Simulation summary

TiTcRhGe in F-43m, no. 216 by r2SCAN shifted to the HSE06 gap → refractive index at long wavelengths 5.22, electronic permittivity 27.2, refractive index at 589 nm 6.03, onset of direct absorption at 1 per μm 0.68 eV, calculated onset above band gap 0.07 eV, onset of direct absorption at 10 per μm 1.59 eV
La4CoNi in P2_1/m, no. 11 by DFT (r2SCAN) → mean Bader charge (La) 0.68 e, mean Bader charge (Co) -1.35 e, mean Bader charge (Ni) -1.35 e